crystal  symmetry  system  functional  remark  result
As7Cd4P  P1, no. 1  -  r2SCAN  -  mixing enthalpy with respect to Pna21 CdP2 and Pna21 CdAs2 8.553 meV/atom
Ir3Si  I4/mcm, no. 140  (101) face, 10.9 Å film  mBEEF  -  density of states within about 0.2 eV of the Fermi energy 0.749 states/eV per atom
CaClInO2  C2/m, no. 12  -  PBEsol  -  min. optical phonon freq. at Γ (imag. as negative) 79.48 1/cm
Cr2H4K2MgO10  P-1, no. 2  chlorine-for-oxygen substitution (Cl_O) (site 2 of 5), 1 in 20  r2SCAN+rVV10  -  total spin magnetic moment of the cell 1 μ_B; largest on-site spin moment 0.752 μ_B
CaMg2Cu2  I4/mmm  neutral Cu interstitial, 25-atom cell, from the pure elements  r2SCAN  -  energy of formation 1.08 eV
CdPb3Te4  R-3m, no. 166  (11-20) face, 4.5 Å film  HSE06  -  surface formation energy 0.13 J m⁻²
AlMnRuTi  F-43m, no. 216  -  r2SCAN+rVV10  doubtful  density of states within about 0.4 eV of the Fermi energy 0.805 states/eV per atom; degree of spin polarisation around E_F -29.84 %; largest on-site spin moment 3.552 μ_B
MgSSeZn  Pm, no. 6  -  HSE06  -  calculated largest spacing between adjacent energy levels near the Fermi level 3.045 eV; calculated energy gap between occupied and unoccupied states 3.045 eV
NbW  Fd-3m  (111) surface, 11.1 Å film  r2SCAN  -  mean distance to the closest neighbouring atom 2.681 angstrom; separation of the film's two opposite outermost atomic planes 9.857 angstrom; shortest nearest-neighbor distance 2.627 angstrom
Y6In5Ga  C2/m  neutral Y vacancy (next to 2 Ga, 6 In and 6 Y), 36-atom cell  PBEsol  -  density of states within about 0.4 eV of the Fermi energy 0.588 states/eV per atom
Ga2SeS  -  I substituting for Se in a sheet, 1 in 8  r2SCAN+D4  doubtful  ionisation energy 4.60 eV
rhombohedral CuO2Sc  -  (11-20) face, 6.4 Å film  HSE06  -  surface formation energy 1.04 J m⁻²